Computed values

A neutral H interstitial in RbEuAsS3 [P21/c] (24-atom cell) was studied in DFT (r2SCAN), where its cell spin magnetic moment equals 27 μ_B and its largest on-site spin moment equals 6.755 μ_B.

Within hybrid DFT (HSE06), a neutral Sr vacancy in Sr2Pd4GeAs3 [P-4m2] (30-atom cell, from the pure elements) (remark: doubtful: it includes the strain energy of another functional's geometry) is found to have a formation energy E_f of 3.94 eV.